Crystal	System	Method	Remark	Mean static electronic polarizability [Å³]
gaseous P(NH2)(OtBu)2	name: aminobis(tert-butoxy)phosphine	ωB97M-V without VV10//ωB97X-D3(BJ)	not checked against measurements	21.2
gaseous Fe(CO)4(NMe3)	name: tetracarbonyl(trimethylamine)iron	ωB97M-V without VV10//ωB97X-D3(BJ)	not checked against measurements	20.1